Formula  System  Theory  Remark  Electronic adsorption energy ΔE_ads, exothermic negative [eV]
SnI4 adsorbed on α-cristobalite SiO2(101) with 4.9 single silanols per nm²  coverage 0.61 per nm², intact  HSE06-D3//r2SCAN+rVV10  the same calculation in r2SCAN+rVV10 missed its lab check  -0.95